First-principles data

- Li2TaNbO6 (space group R3), Hg-for-Li substitution (site 2 of 2), substitution level 1/8: MACE-MPA-0 (machine-learned potential) substitution energy 4.71 eV